Calculated properties

beta-TeO2 (space group Pbca), at 8 GPa by HSE06+BSE => refractive index at λ = 589 nm from the Bethe–Salpeter equation 2.612; vs experiment: TeO2 (tellurite, orthorhombic, Pbca) at ambient pressure: refractive index 2.18 (at 671 nm)
ordered Ba0.5Sr0.5Cl2 (space group P4/mmm), +0.8% (110) biaxial strain by HSE06+BSE => refractive index at λ = 589 nm from the Bethe–Salpeter equation 1.853
SrMgYTaO6 (space group F-43m), fixed BaMgYTaO6 cell by HSE06+BSE => refractive index at λ = 589 nm from the Bethe–Salpeter equation 2.266
ZnAl2O4 spinel by HSE06+BSE => refractive index at λ = 589 nm from the Bethe–Salpeter equation 1.853; vs experiment: refractive index 1.805 (spinel, at 589 nm, artificial)
CdGa2O4 spinel, external pressure of 4 GPa by G0W0+BSE => refractive index at λ = 589 nm from the Bethe–Salpeter equation 2.131
Zn2Sb2O7 (space group C2/m) by G0W0+BSE => refractive index at λ = 589 nm from the Bethe–Salpeter equation 1.863
Tl2Ti2O7 (space group C2/m) by HSE06+BSE => refractive index at λ = 589 nm from the Bethe–Salpeter equation 2.361
beta-PbO (space group Pbcm), -0.8% strain applied along the [001] axis by HSE06+BSE => refractive index at λ = 589 nm from the Bethe–Salpeter equation 2.843; vs experiment: unstrained PbO (massicot, Pbcm): refractive index 2.61 (at 589 nm)
Ba2Y2O5 (space group P4/mmm) by HSE06+BSE => refractive index at λ = 589 nm from the Bethe–Salpeter equation 2.064
tetragonal HfO2, +1.6% strain applied along the [110] axis by HSE06+BSE => refractive index at λ = 589 nm from the Bethe–Salpeter equation 2.299; vs experiment: unstrained HfO2 (phase not stated): refractive index 1.95 (infrared)
Ca2ZnO3 (space group P-3m1) by HSE06+BSE => refractive index at λ = 589 nm from the Bethe–Salpeter equation 2.085
BaSiO3 (space group R-3m), +1.5% biaxial strain in the (0001) plane, other dimensions held by HSE06+BSE => refractive index at λ = 589 nm from the Bethe–Salpeter equation 1.976; vs experiment: unstrained BaSiO3 (P212121): refractive index 1.67